Relaxed structures from a DFT study of an N vacancy near the interface of pseudomorphic Al0.5Ga0.5N on GaN(0001)

They can include metastable forms and reference structures, such as a clean host or a free molecule. Learned potentials proposed many of the starting structures, and made any amorphous part.

A periodic cell (Al40Ga120N159, charge -2, net moment 1 μB), relaxed in r2SCAN:
319
Lattice="12.7344 0 0 0 11.0283 0 0 0 25.6158" pbc="T T T"
N -0.001 1.839 0.717
N 3.18 1.837 0.672
N 6.367 1.84 0.72
N 9.546 1.838 0.674
N 1.588 4.594 0.673
N 4.776 4.597 0.72
N 7.955 4.595 0.675
N 11.141 4.597 0.72
N 3.184 7.354 0.718
N 6.364 7.351 0.676
N 9.55 7.354 0.722
N 12.73 7.352 0.673
N 1.592 10.11 0.716
N 4.772 10.108 0.673
N 7.959 10.111 0.722
N 11.138 10.108 0.673
Ga 1.595 0.922 1.341
Ga 4.768 0.916 1.331
Ga 7.962 0.923 1.345
Ga 11.135 0.916 1.33
Ga 0.003 3.68 1.342
Ga 3.176 3.673 1.33
Ga 6.37 3.68 1.345
Ga 9.543 3.674 1.332
Ga 1.585 6.432 1.33
Ga 4.778 6.437 1.345
Ga 7.952 6.431 1.336
Ga 11.146 6.438 1.345
Ga 3.187 9.194 1.342
Ga 6.36 9.188 1.333
Ga 9.554 9.194 1.346
Ga 12.727 9.188 1.33
N 1.592 0.925 3.292
N 4.773 0.922 3.287
N 7.959 0.924 3.296
N 11.138 0.922 3.286
N -0.001 3.684 3.293
N 3.181 3.681 3.285
N 6.368 3.682 3.296
N 9.546 3.681 3.288
N 1.588 6.44 3.286
N 4.776 6.441 3.297
N 7.956 6.437 3.292
N 11.143 6.441 3.297
N 3.184 9.196 3.293
N 6.365 9.193 3.29
N 9.551 9.196 3.297
N 12.731 9.194 3.285
Ga 3.183 1.844 3.931
Ga 6.365 1.843 3.931
Ga 9.55 1.844 3.934
Ga 12.731 1.844 3.927
Ga 1.591 4.604 3.929
Ga 4.774 4.601 3.93
Ga 7.958 4.601 3.938
Ga 11.139 4.602 3.931
Ga 0 7.36 3.937
Ga 3.181 7.358 3.934
Ga 6.367 7.358 3.939
Ga 9.549 7.357 3.936
Ga 1.59 10.114 3.929
Ga 4.774 10.113 3.935
Ga 7.957 10.114 3.934
Ga 11.143 10.114 3.935
N 3.185 1.849 5.877
N 6.368 1.848 5.88
N 9.548 1.849 5.882
N 12.731 1.849 5.875
N 1.591 4.61 5.875
N 4.777 4.606 5.88
N 7.957 4.605 5.889
N 11.138 4.609 5.881
N 0 7.365 5.887
N 3.182 7.363 5.886
N 6.367 7.361 5.889
N 9.549 7.362 5.888
N 1.591 10.118 5.877
N 4.775 10.114 5.883
N 7.959 10.118 5.886
N 11.144 10.115 5.883
Ga 1.589 0.928 6.522
Ga 4.777 0.926 6.522
Ga 7.958 0.929 6.532
Ga 11.14 0.927 6.523
Ga 3.181 3.69 6.519
Ga 6.364 3.685 6.532
Ga 9.551 3.686 6.531
Ga 12.733 3.691 6.52
Ga 1.59 6.445 6.534
Ga 4.773 6.443 6.534
Ga 7.959 6.443 6.535
Ga 11.144 6.446 6.535
Ga 0.004 9.204 6.538
Ga 3.179 9.202 6.537
Ga 6.366 9.2 6.534
Ga 9.552 9.201 6.535
N 1.589 0.939 8.458
N 4.781 0.924 8.46
N 7.959 0.93 8.482
N 11.135 0.926 8.461
N 3.18 3.699 8.457
N 6.363 3.687 8.482
N 9.55 3.689 8.478
N 12.732 3.703 8.46
N 4.774 6.445 8.483
N 7.96 6.444 8.484
N 1.589 6.452 8.479
N 11.146 6.455 8.485
N 0.008 9.213 8.484
N 3.177 9.209 8.485
N 6.37 9.199 8.481
N 9.553 9.203 8.486
Ga 6.36 1.844 9.128
Ga 9.557 1.849 9.126
Ga 3.185 1.854 9.101
Ga 12.729 1.858 9.106
Ga 1.591 4.61 9.122
Ga 4.765 4.603 9.132
Ga 7.958 4.604 9.126
Ga 11.144 4.612 9.127
Ga 0.007 7.38 9.139
Ga 3.179 7.37 9.134
Ga 6.365 7.363 9.13
Ga 9.552 7.366 9.133
Ga 4.774 10.121 9.127
Ga 7.959 10.12 9.132
Ga 11.152 10.126 9.133
Ga 1.593 10.15 9.164
N 3.225 1.873 11.009
N 12.696 1.881 11.015
N 6.369 1.841 11.075
N 9.549 1.853 11.072
N 1.592 4.611 11.064
N 4.769 4.604 11.08
N 7.956 4.607 11.074
N 11.129 4.628 11.073
N 0.011 7.387 11.088
N 3.182 7.363 11.077
N 6.369 7.361 11.079
N 9.547 7.37 11.083
N 4.782 10.115 11.068
N 7.961 10.116 11.083
N 11.157 10.126 11.078
N 1.601 10.172 11.104
Ga 4.754 0.927 11.719
Ga 7.962 0.932 11.716
Ga 11.162 0.944 11.723
Ga 3.171 3.661 11.731
Ga 6.36 3.679 11.71
Ga 9.552 3.689 11.721
Ga 12.727 3.689 11.713
Ga 1.593 6.44 11.73
Ga 4.77 6.438 11.721
Ga 7.959 6.443 11.725
Ga 11.154 6.463 11.72
Ga 3.173 9.214 11.74
Ga 6.362 9.2 11.73
Ga 9.569 9.213 11.72
Ga 0.039 9.24 11.766
Ga 1.599 1.052 11.88
N 12.716 3.776 13.65
N 4.752 0.878 13.673
N 8.002 0.943 13.666
N 11.129 0.919 13.682
N 3.12 3.589 13.689
N 6.399 3.678 13.661
N 9.513 3.671 13.686
N 1.568 6.403 13.694
N 4.825 6.393 13.67
N 7.937 6.416 13.691
N 11.179 6.5 13.67
N 3.289 9.101 13.662
N 0.042 9.226 13.72
N 6.358 9.162 13.695
N 9.609 9.23 13.671
Al 2.995 1.622 14.219
Ga 0.156 1.834 14.185
Ga 6.35 1.821 14.268
Al 9.575 1.844 14.262
Ga 4.746 4.529 14.272
Al 1.576 4.569 14.257
Al 7.95 4.59 14.264
Ga 11.133 4.631 14.278
Ga 3.201 7.309 14.284
Al 6.364 7.335 14.266
Al 0.033 7.395 14.27
Ga 9.559 7.376 14.279
Al 4.765 10.09 14.264
Ga 7.975 10.114 14.275
Al 11.2 10.136 14.271
Ga 1.785 10.294 14.36
N 3.135 1.801 16.167
N 6.39 1.839 16.238
N 9.509 1.813 16.163
N 1.549 4.563 16.165
N 4.8 4.586 16.24
N 7.917 4.566 16.165
N 11.157 4.612 16.246
N 6.332 7.318 16.168
N 12.696 7.313 16.171
N 9.575 7.367 16.245
N 4.739 10.065 16.174
N 7.989 10.118 16.242
N 11.111 10.082 16.175
N 0.009 1.855 16.265
N 3.221 7.331 16.256
N 1.62 10.039 16.386
Al 1.577 0.879 16.756
Ga 4.744 0.9 16.782
Al 7.958 0.914 16.791
Ga 11.141 0.915 16.791
Ga 3.161 3.638 16.781
Al 6.362 3.659 16.793
Ga 9.539 3.662 16.797
Al 12.727 3.661 16.79
Ga 1.581 6.41 16.8
Al 4.78 6.405 16.797
Ga 7.95 6.419 16.799
Al 11.143 6.428 16.798
Al 3.192 9.15 16.831
Ga 6.357 9.176 16.797
Al 9.558 9.192 16.797
Ga 12.723 9.159 16.821
N 1.62 0.929 18.695
N 7.989 0.929 18.695
N 0.027 3.695 18.701
N 6.4 3.682 18.696
N 4.815 6.433 18.701
N 11.171 6.444 18.702
N 3.239 9.181 18.733
N 9.58 9.201 18.7
N 4.74 0.886 18.765
N 11.099 0.888 18.774
N 3.146 3.647 18.766
N 9.512 3.647 18.768
N 1.555 6.403 18.775
N 7.925 6.403 18.768
N 6.339 9.159 18.77
N 12.68 9.15 18.8
Ga 0.005 1.83 19.308
Al 3.169 1.821 19.313
Ga 6.366 1.828 19.32
Al 9.543 1.825 19.326
Al 1.583 4.58 19.324
Ga 4.776 4.58 19.323
Al 7.95 4.581 19.326
Ga 11.145 4.589 19.325
Ga 3.192 7.333 19.335
Al 6.361 7.338 19.327
Ga 9.555 7.349 19.327
Al 12.725 7.336 19.337
Ga 1.596 10.099 19.298
Al 4.776 10.095 19.333
Ga 7.964 10.105 19.326
Al 11.132 10.098 19.334
N 3.146 1.808 21.22
N 9.509 1.812 21.226
N 1.553 4.565 21.226
N 7.919 4.568 21.225
N 6.329 7.323 21.227
N 12.695 7.318 21.235
N 4.743 10.082 21.232
N 11.1 10.082 21.234
N 0.026 1.849 21.291
N 6.396 1.849 21.294
N 4.804 4.603 21.296
N 11.168 4.606 21.297
N 3.214 7.355 21.305
N 9.578 7.364 21.298
N 1.621 10.117 21.288
N 7.988 10.121 21.297
Al 1.591 0.911 21.846
Ga 12.725 9.179 21.848
Ga 4.763 0.908 21.853
Al 7.959 0.915 21.858
Ga 11.132 0.909 21.852
Al 0 3.669 21.854
Ga 3.171 3.66 21.851
Al 6.368 3.67 21.857
Ga 9.538 3.664 21.855
Ga 1.581 6.416 21.858
Al 4.778 6.425 21.86
Ga 7.947 6.421 21.856
Al 11.142 6.427 21.861
Al 3.184 9.185 21.85
Ga 6.357 9.178 21.858
Al 9.551 9.186 21.861
N 1.625 0.936 23.75
N 4.739 0.896 23.819
N 7.992 0.936 23.757
N 11.104 0.896 23.819
N 0.033 3.693 23.755
N 3.147 3.652 23.818
N 6.401 3.693 23.756
N 9.512 3.652 23.82
N 1.555 6.408 23.823
N 4.811 6.449 23.758
N 7.922 6.409 23.821
N 11.174 6.45 23.759
N 3.218 9.207 23.753
N 6.331 9.165 23.822
N 9.583 9.206 23.759
N 12.697 9.166 23.817
Ga 0.003 1.837 24.378
Al 3.177 1.832 24.387
Ga 6.369 1.837 24.383
Al 9.546 1.833 24.391
Al 1.586 4.589 24.39
Ga 4.777 4.593 24.382
Al 7.954 4.59 24.392
Ga 11.145 4.594 24.382
Al 6.363 7.346 24.393
Al 12.729 7.348 24.389
Ga 3.187 7.352 24.38
Ga 9.553 7.351 24.385
Ga 1.594 10.108 24.377
Al 4.77 10.104 24.389
Ga 7.961 10.109 24.385
Al 11.138 10.105 24.388

A periodic cell (Al40Ga120N159, charge -1), relaxed in r2SCAN:
319
Lattice="12.7344 0 0 0 11.0283 0 0 0 25.6158" pbc="T T T"
N -0.001 1.84 0.722
N 3.179 1.838 0.677
N 6.366 1.84 0.724
N 9.546 1.838 0.677
N 1.588 4.595 0.678
N 4.775 4.597 0.725
N 7.954 4.595 0.678
N 11.142 4.598 0.723
N 3.184 7.354 0.724
N 6.363 7.352 0.681
N 9.55 7.354 0.723
N 12.731 7.352 0.675
N 1.592 10.111 0.722
N 4.771 10.109 0.679
N 7.958 10.111 0.725
N 11.139 10.109 0.676
Ga 1.594 0.923 1.346
Ga 4.767 0.917 1.336
Ga 7.96 0.924 1.348
Ga 11.134 0.917 1.333
Ga 0.003 3.681 1.346
Ga 3.176 3.674 1.335
Ga 6.369 3.68 1.349
Ga 9.542 3.675 1.333
Ga 1.584 6.433 1.335
Ga 7.951 6.432 1.337
Ga 11.146 6.439 1.346
Ga 3.186 9.195 1.349
Ga 6.358 9.189 1.338
Ga 9.553 9.195 1.347
Ga 12.727 9.189 1.333
Ga 4.777 6.438 1.351
N 1.585 0.926 3.3
N 4.763 0.923 3.295
N 7.948 0.926 3.301
N 11.13 0.924 3.291
N 3.174 3.681 3.293
N 6.358 3.683 3.303
N 9.538 3.683 3.29
N 12.728 3.686 3.3
N 1.582 6.441 3.294
N 4.767 6.44 3.305
N 7.947 6.439 3.295
N 11.137 6.444 3.299
N 3.177 9.198 3.303
N 6.354 9.196 3.297
N 9.543 9.198 3.3
N 12.725 9.196 3.29
Ga 3.174 1.845 3.938
Ga 6.353 1.843 3.937
Ga 9.539 1.846 3.93
Ga 12.724 1.845 3.929
Ga 1.587 4.605 3.935
Ga 4.763 4.601 3.938
Ga 7.948 4.603 3.937
Ga 11.13 4.605 3.927
Ga 3.174 7.361 3.94
Ga 6.358 7.359 3.94
Ga 9.54 7.359 3.933
Ga 12.727 7.362 3.938
Ga 1.582 10.116 3.934
Ga 4.765 10.117 3.944
Ga 7.948 10.115 3.934
Ga 11.136 10.114 3.933
N 3.167 1.85 5.889
N 6.344 1.848 5.893
N 9.527 1.852 5.881
N 12.715 1.852 5.883
N 1.584 4.611 5.886
N 4.757 4.605 5.894
N 7.94 4.607 5.891
N 11.122 4.614 5.879
N 3.17 7.369 5.897
N 6.351 7.363 5.895
N 9.535 7.364 5.888
N 12.723 7.368 5.892
N 1.578 10.122 5.887
N 4.758 10.121 5.9
N 7.942 10.119 5.889
N 11.131 10.114 5.884
Ga 1.573 0.931 6.528
Ga 4.752 0.932 6.543
Ga 7.937 0.93 6.528
Ga 11.118 0.927 6.51
Ga 3.167 3.683 6.538
Ga 6.348 3.687 6.533
Ga 9.535 3.69 6.523
Ga 12.718 3.699 6.51
Ga 1.578 6.447 6.535
Ga 4.758 6.443 6.537
Ga 7.944 6.445 6.531
Ga 11.13 6.451 6.529
Ga 3.162 9.207 6.546
Ga 6.351 9.201 6.534
Ga 9.536 9.202 6.529
Ga 12.726 9.207 6.54
N 11.099 0.924 8.449
N 1.557 0.943 8.474
N 4.738 0.935 8.497
N 7.927 0.932 8.48
N 3.16 3.679 8.492
N 6.343 3.689 8.488
N 9.53 3.695 8.473
N 12.712 3.719 8.452
N 4.753 6.443 8.492
N 7.941 6.447 8.483
N 1.575 6.453 8.485
N 11.129 6.463 8.482
N 3.152 9.216 8.504
N 6.347 9.201 8.486
N 9.532 9.206 8.482
N 12.729 9.217 8.493
Ga 6.335 1.849 9.127
Ga 9.524 1.854 9.109
Ga 12.683 1.872 9.064
Ga 1.574 4.613 9.12
Ga 4.746 4.601 9.136
Ga 7.938 4.608 9.12
Ga 11.12 4.622 9.113
Ga 3.163 7.373 9.134
Ga 6.348 7.363 9.127
Ga 9.533 7.37 9.125
Ga 12.725 7.381 9.135
Ga 4.755 10.122 9.134
Ga 7.939 10.122 9.125
Ga 11.13 10.126 9.121
Ga 3.135 1.842 9.159
Ga 1.569 10.159 9.176
N 12.606 1.919 10.964
N 3.116 1.826 11.122
N 6.327 1.844 11.079
N 9.501 1.861 11.056
N 1.58 4.612 11.07
N 4.74 4.592 11.093
N 7.934 4.609 11.071
N 11.102 4.645 11.063
N 0.001 7.393 11.088
N 3.166 7.372 11.083
N 6.351 7.357 11.079
N 9.531 7.373 11.079
N 4.767 10.116 11.079
N 7.942 10.118 11.08
N 11.139 10.125 11.069
N 1.577 10.2 11.142
Ga 4.734 0.92 11.728
Ga 7.93 0.931 11.708
Ga 11.097 0.942 11.687
Ga 3.147 3.657 11.747
Ga 6.346 3.682 11.712
Ga 9.531 3.694 11.709
Ga 12.694 3.719 11.68
Ga 1.581 6.446 11.727
Ga 4.755 6.437 11.72
Ga 7.947 6.443 11.721
Ga 11.137 6.474 11.714
Ga 3.163 9.218 11.739
Ga 6.353 9.194 11.727
Ga 9.55 9.212 11.711
Ga 0.015 9.239 11.77
Ga 1.411 1.057 11.861
N -0.001 3.764 13.629
N 4.802 0.87 13.686
N 8.005 0.936 13.658
N 11.084 0.903 13.651
N 3.125 3.552 13.714
N 6.404 3.681 13.664
N 9.518 3.671 13.675
N 1.578 6.401 13.691
N 4.822 6.394 13.67
N 7.941 6.413 13.686
N 11.191 6.496 13.664
N 3.301 9.12 13.665
N 0.058 9.239 13.723
N 6.37 9.152 13.692
N 9.611 9.218 13.662
Ga 0.086 1.819 14.028
Al 3.188 1.657 14.327
Ga 6.39 1.828 14.279
Al 9.564 1.846 14.254
Ga 4.761 4.536 14.283
Al 1.587 4.571 14.258
Al 7.96 4.593 14.263
Ga 11.14 4.627 14.267
Ga 3.205 7.315 14.288
Al 6.373 7.329 14.267
Al 0.043 7.398 14.267
Ga 9.565 7.367 14.276
Al 4.802 10.078 14.274
Ga 7.986 10.108 14.274
Al 11.194 10.125 14.257
Ga 1.837 10.297 14.359
N 0.092 1.823 16.113
N 3.191 1.811 16.214
N 6.421 1.84 16.243
N 9.541 1.812 16.152
N 1.577 4.563 16.156
N 4.822 4.591 16.242
N 7.937 4.565 16.161
N 11.184 4.6 16.229
N 6.349 7.316 16.166
N 12.716 7.315 16.163
N 9.595 7.361 16.239
N 4.764 10.067 16.177
N 8.009 10.117 16.237
N 11.131 10.078 16.158
N 3.236 7.336 16.253
N 1.65 10.057 16.346
Ga 11.188 0.913 16.746
Al 0.026 3.639 16.745
Al 1.623 0.88 16.772
Ga 4.799 0.89 16.821
Al 7.991 0.911 16.796
Ga 3.19 3.659 16.807
Al 6.387 3.662 16.801
Ga 9.559 3.661 16.794
Ga 1.596 6.411 16.802
Al 4.798 6.411 16.803
Ga 7.968 6.418 16.802
Al 11.165 6.422 16.792
Ga 0.012 9.164 16.805
Al 3.215 9.153 16.833
Ga 6.383 9.17 16.805
Al 9.579 9.188 16.794
N 1.638 0.93 18.688
N 8.013 0.928 18.694
N 11.134 0.895 18.732
N 0.048 3.673 18.66
N 6.417 3.683 18.698
N 4.829 6.435 18.701
N 11.191 6.439 18.692
N 3.251 9.184 18.727
N 9.601 9.201 18.693
N 4.765 0.883 18.781
N 3.165 3.65 18.773
N 9.531 3.647 18.759
N 1.57 6.399 18.768
N 7.942 6.403 18.766
N 6.357 9.157 18.771
N 12.706 9.153 18.779
Ga 0.025 1.828 19.319
Al 3.19 1.822 19.322
Ga 6.394 1.83 19.334
Al 9.57 1.824 19.315
Al 1.594 4.575 19.32
Ga 4.796 4.584 19.335
Al 7.97 4.581 19.329
Ga 11.169 4.582 19.313
Al 0.006 7.337 19.331
Ga 3.206 7.333 19.339
Al 6.379 7.336 19.333
Ga 9.575 7.346 19.326
Ga 1.613 10.099 19.311
Al 4.793 10.09 19.344
Ga 7.985 10.102 19.33
Al 11.155 10.102 19.319
N 3.158 1.807 21.222
N 9.528 1.808 21.215
N 1.561 4.562 21.219
N 7.934 4.566 21.224
N 6.342 7.322 21.229
N 12.707 7.321 21.227
N 4.755 10.079 21.236
N 11.115 10.086 21.219
N 0.04 1.849 21.289
N 6.411 1.849 21.298
N 4.817 4.603 21.3
N 11.185 4.603 21.285
N 3.224 7.356 21.303
N 9.592 7.363 21.293
N 1.633 10.118 21.289
N 8.001 10.12 21.296
Al 1.605 0.911 21.855
Ga 4.776 0.907 21.86
Al 7.976 0.915 21.859
Ga 11.144 0.908 21.857
Al 0.011 3.669 21.859
Ga 3.181 3.661 21.856
Al 6.381 3.671 21.863
Ga 9.554 3.662 21.853
Ga 1.59 6.416 21.859
Al 4.789 6.426 21.866
Ga 7.961 6.42 21.86
Al 11.155 6.426 21.858
Ga 0.001 9.179 21.851
Al 3.195 9.184 21.858
Ga 6.371 9.176 21.865
Al 9.566 9.187 21.859
N 1.631 0.936 23.754
N 4.745 0.896 23.822
N 8.001 0.936 23.757
N 11.112 0.896 23.819
N 0.039 3.693 23.756
N 3.152 3.652 23.82
N 6.408 3.693 23.76
N 9.521 3.652 23.817
N 1.561 6.408 23.822
N 4.816 6.45 23.762
N 7.929 6.41 23.822
N 11.182 6.449 23.756
N 3.223 9.207 23.758
N 6.338 9.166 23.825
N 9.591 9.207 23.757
N 12.703 9.167 23.817
Ga 0.009 1.837 24.385
Al 3.183 1.833 24.393
Ga 6.376 1.837 24.387
Al 9.552 1.834 24.394
Al 1.592 4.59 24.395
Ga 4.783 4.594 24.388
Al 7.96 4.59 24.395
Ga 11.151 4.594 24.385
Al 0 7.348 24.391
Al 6.368 7.347 24.398
Ga 3.191 7.351 24.387
Ga 9.56 7.352 24.386
Ga 1.6 10.108 24.383
Al 4.775 10.104 24.395
Ga 7.969 10.109 24.387
Al 11.144 10.105 24.392

A periodic cell (Al40Ga120N159, charge -1), relaxed in r2SCAN:
319
Lattice="12.7344 0 0 0 11.0283 0 0 0 25.6158" pbc="T T T"
N 0.001 1.839 0.722
N 3.181 1.837 0.677
N 6.368 1.839 0.725
N 9.548 1.837 0.679
N 1.589 4.594 0.676
N 4.777 4.596 0.725
N 7.956 4.594 0.682
N 11.143 4.596 0.724
N 3.185 7.353 0.725
N 6.365 7.352 0.679
N 9.551 7.353 0.725
N 12.731 7.351 0.679
N 1.593 10.11 0.723
N 4.773 10.109 0.678
N 7.96 10.111 0.725
N 11.139 10.109 0.678
Ga 1.596 0.922 1.347
Ga 4.769 0.916 1.336
Ga 11.136 0.916 1.335
Ga 0.004 3.678 1.348
Ga 3.177 3.672 1.336
Ga 9.545 3.672 1.339
Ga 1.586 6.428 1.334
Ga 4.781 6.435 1.348
Ga 7.953 6.43 1.338
Ga 11.146 6.434 1.348
Ga 3.188 9.193 1.347
Ga 6.362 9.187 1.336
Ga 9.555 9.193 1.348
Ga 12.728 9.187 1.335
Ga 7.964 0.922 1.35
Ga 6.371 3.678 1.351
N 1.594 0.912 3.3
N 4.774 0.912 3.293
N 7.961 0.913 3.305
N 11.14 0.912 3.293
N 0.002 3.668 3.301
N 3.182 3.666 3.294
N 6.369 3.668 3.305
N 9.549 3.666 3.298
N 1.59 6.42 3.291
N 4.779 6.423 3.301
N 7.957 6.423 3.296
N 11.142 6.423 3.301
N 3.187 9.182 3.3
N 6.367 9.181 3.294
N 9.552 9.183 3.301
N 12.731 9.18 3.293
Ga -0.001 1.828 3.934
Ga 3.185 1.829 3.938
Ga 6.367 1.828 3.939
Ga 9.553 1.829 3.943
Ga 1.592 4.583 3.941
Ga 4.774 4.583 3.938
Ga 7.96 4.586 3.941
Ga 11.143 4.583 3.938
Ga 0 7.34 3.931
Ga 3.183 7.339 3.928
Ga 6.369 7.344 3.938
Ga 9.55 7.343 3.935
Ga 1.591 10.099 3.93
Ga 4.779 10.103 3.935
Ga 7.959 10.101 3.937
Ga 11.142 10.104 3.935
N 0.001 1.82 5.887
N 3.185 1.82 5.89
N 6.368 1.821 5.896
N 9.554 1.821 5.898
N 1.593 4.572 5.896
N 4.775 4.573 5.894
N 7.961 4.579 5.896
N 11.145 4.573 5.894
N 0 7.328 5.881
N 3.186 7.327 5.879
N 6.369 7.337 5.891
N 9.552 7.337 5.89
N 1.593 10.089 5.883
N 4.782 10.098 5.886
N 7.96 10.096 5.892
N 11.139 10.1 5.886
Ga 1.592 0.9 6.528
Ga 4.773 0.905 6.539
Ga 7.961 0.904 6.539
Ga 11.15 0.906 6.542
Ga 0.001 3.65 6.544
Ga 3.184 3.652 6.542
Ga 6.369 3.658 6.536
Ga 9.552 3.658 6.538
Ga 1.593 6.412 6.524
Ga 4.777 6.413 6.528
Ga 7.961 6.418 6.532
Ga 11.142 6.412 6.529
Ga 3.192 9.167 6.51
Ga 6.37 9.176 6.531
Ga 9.552 9.176 6.531
Ga 12.727 9.168 6.511
N 12.715 9.154 8.45
N 1.594 0.881 8.475
N 4.769 0.903 8.493
N 7.963 0.903 8.495
N 11.157 0.904 8.496
N 0.004 3.635 8.501
N 3.182 3.639 8.496
N 6.37 3.652 8.491
N 9.551 3.652 8.489
N 1.593 6.405 8.473
N 4.782 6.402 8.48
N 7.961 6.413 8.485
N 11.139 6.402 8.481
N 3.207 9.152 8.451
N 6.372 9.172 8.482
N 9.552 9.172 8.485
Ga 6.363 1.814 9.139
Ga 9.564 1.816 9.141
Ga 1.592 4.57 9.129
Ga 4.773 4.565 9.128
Ga 7.963 4.575 9.127
Ga 11.146 4.565 9.131
Ga 0 7.324 9.112
Ga 3.186 7.322 9.113
Ga 6.369 7.333 9.121
Ga 9.554 7.333 9.125
Ga 1.593 10.051 9.065
Ga 4.777 10.09 9.118
Ga 7.961 10.091 9.129
Ga 11.148 10.093 9.123
Ga 0.028 1.794 9.175
Ga 3.163 1.798 9.159
N 1.594 9.962 10.964
N 0.065 1.775 11.141
N 3.144 1.787 11.121
N 6.358 1.813 11.097
N 9.573 1.818 11.094
N 1.593 4.572 11.074
N 4.772 4.559 11.08
N 7.962 4.581 11.08
N 11.145 4.56 11.08
N 3.194 7.298 11.062
N 6.37 7.339 11.074
N 9.551 7.338 11.08
N 12.727 7.305 11.059
N 4.781 10.096 11.068
N 7.961 10.096 11.082
N 11.149 10.1 11.07
Ga 4.747 0.903 11.747
Ga 7.969 0.909 11.721
Ga 0.012 3.639 11.736
Ga 3.169 3.642 11.726
Ga 6.369 3.658 11.716
Ga 9.554 3.658 11.73
Ga 1.59 6.407 11.716
Ga 4.782 6.403 11.709
Ga 7.96 6.422 11.722
Ga 11.143 6.404 11.713
Ga 3.196 9.139 11.68
Ga 12.728 9.144 11.69
Ga 6.366 9.181 11.72
Ga 9.562 9.186 11.713
Ga 11.183 0.908 11.772
Ga 1.619 0.697 11.858
N 3.262 9.161 13.629
N 4.657 0.935 13.713
N 11.197 0.945 13.724
N 7.994 0.959 13.673
N 3.159 3.72 13.684
N 6.4 3.698 13.667
N 9.513 3.671 13.694
N 12.731 3.802 13.662
N 1.563 6.436 13.68
N 7.928 6.429 13.688
N 4.824 6.455 13.659
N 11.157 6.479 13.663
N 6.341 9.198 13.685
N 9.589 9.242 13.663
N 12.684 9.157 13.654
Ga 1.614 10.202 14.029
Ga 6.34 1.846 14.282
Al 3.04 1.932 14.327
Al 9.597 1.851 14.273
Al 1.578 4.625 14.27
Ga 4.786 4.612 14.28
Al 7.957 4.604 14.27
Ga 11.125 4.627 14.287
Ga 3.191 7.351 14.271
Al 6.368 7.373 14.262
Ga 9.552 7.385 14.275
Al 12.733 7.367 14.257
Al 4.758 10.126 14.256
Ga 7.966 10.132 14.279
Al 11.172 10.149 14.26
Ga 0.283 1.954 14.362
N 1.624 10.199 16.114
N 9.507 1.844 16.169
N 3.167 1.857 16.214
N 6.394 1.877 16.241
N 1.549 4.606 16.175
N 4.803 4.639 16.244
N 7.919 4.598 16.167
N 3.209 7.395 16.233
N 6.332 7.356 16.16
N 9.573 7.398 16.238
N 12.7 7.363 16.157
N 4.745 10.115 16.154
N 7.986 10.149 16.241
N 11.106 10.118 16.16
N 12.717 1.916 16.348
N 11.156 4.652 16.252
Ga 0.014 9.237 16.748
Al 3.166 9.238 16.746
Ga 4.768 0.936 16.806
Al 7.96 0.945 16.797
Ga 11.124 0.945 16.808
Al 1.574 0.968 16.772
Ga 3.169 3.711 16.82
Al 6.365 3.7 16.802
Ga 9.539 3.694 16.808
Al 12.718 3.724 16.833
Ga 1.579 6.459 16.8
Al 4.775 6.464 16.798
Ga 7.948 6.451 16.801
Al 11.142 6.473 16.8
Ga 6.355 9.209 16.798
Al 9.557 9.22 16.796
N 1.624 0.957 18.688
N 7.988 0.961 18.697
N 0.029 3.74 18.727
N 6.397 3.716 18.7
N 4.807 6.477 18.695
N 11.172 6.483 18.698
N 3.206 9.24 18.661
N 9.581 9.231 18.695
N 12.707 9.201 18.734
N 4.744 0.919 18.772
N 11.095 0.917 18.782
N 3.146 3.686 18.78
N 9.513 3.679 18.774
N 1.557 6.442 18.766
N 7.923 6.434 18.766
N 6.33 9.191 18.763
Ga 0.001 1.864 19.312
Al 3.173 1.854 19.322
Ga 6.37 1.86 19.334
Al 9.541 1.854 19.336
Al 1.584 4.624 19.343
Ga 4.779 4.623 19.334
Al 7.95 4.612 19.333
Ga 11.141 4.63 19.34
Ga 3.186 7.389 19.317
Al 6.359 7.37 19.329
Ga 9.553 7.38 19.33
Al 12.729 7.382 19.319
Ga 1.595 10.14 19.32
Al 4.761 10.125 19.319
Ga 7.962 10.134 19.328
Al 11.139 10.126 19.321
N 3.144 1.833 21.222
N 9.509 1.834 21.231
N 1.555 4.595 21.235
N 7.919 4.59 21.228
N 6.329 7.347 21.225
N 12.695 7.351 21.218
N 4.734 10.101 21.218
N 11.106 10.099 21.221
N 0.028 1.872 21.29
N 6.395 1.871 21.299
N 4.805 4.63 21.299
N 11.167 4.632 21.304
N 3.213 7.39 21.288
N 9.577 7.386 21.297
N 1.621 10.142 21.29
N 7.987 10.142 21.295
Al 1.591 0.937 21.855
Ga 4.761 0.927 21.855
Al 7.959 0.935 21.864
Ga 11.133 0.928 21.853
Al 0 3.693 21.858
Ga 3.172 3.685 21.86
Al 6.368 3.693 21.865
Ga 9.537 3.686 21.864
Ga 1.58 6.449 21.858
Ga 7.947 6.443 21.862
Al 4.775 6.452 21.86
Al 11.145 6.454 21.862
Al 3.184 9.208 21.86
Ga 6.354 9.2 21.857
Al 9.553 9.208 21.86
Ga 12.724 9.201 21.859
N 1.626 0.948 23.755
N 4.739 0.906 23.82
N 7.992 0.947 23.761
N 11.106 0.907 23.819
N 0.033 3.705 23.757
N 3.148 3.663 23.822
N 6.401 3.705 23.761
N 9.513 3.664 23.825
N 1.556 6.423 23.821
N 7.922 6.421 23.823
N 4.809 6.463 23.758
N 11.177 6.464 23.759
N 3.217 9.22 23.757
N 6.33 9.178 23.82
N 9.585 9.22 23.758
N 12.698 9.179 23.821
Ga 0.003 1.848 24.384
Al 3.179 1.843 24.394
Ga 6.369 1.848 24.388
Al 9.546 1.843 24.395
Al 1.587 4.601 24.392
Ga 4.778 4.606 24.388
Al 7.954 4.6 24.399
Ga 11.146 4.606 24.387
Ga 3.186 7.363 24.387
Al 6.362 7.358 24.395
Ga 9.554 7.363 24.388
Al 12.73 7.359 24.396
Ga 1.595 10.121 24.386
Al 4.771 10.115 24.395
Ga 7.962 10.119 24.387
Al 11.138 10.116 24.394
